{"compound": "low-cristobalite SiO₂(101) carrying 4.9 NH₂ per 100 Å²", "system": "reaction N-H* + InMe3 → N-InMe2* + CH4 (first ligand exchange), 1.63 nm² surface cell", "method": "r²SCAN+rVV10", "remark": "the surface is metastable, as it has a lower form", "H-C distance at the transition state (a bond that the reaction forms) [Å]": 1.47, "In-N distance at the transition state (a bond that the reaction forms) [Å]": 2.29, "N-H distance at the transition state (a bond that the reaction breaks) [Å]": 1.29, "In-C distance at the transition state (a bond that the reaction breaks) [Å]": 2.49, "lower bound on the transition state's imaginary frequency [cm-1]": 1322}